Simulation summary

Formula  Symmetry  Functional  DOS at the Fermi level [states/eV per atom]  Electron spin polarization in an energy window around EF [%]  Largest local magnetic moment (spin contribution) [μ_B]
TiV3O6  R3, no. 146  PBEsol  0.578  38.21  1.209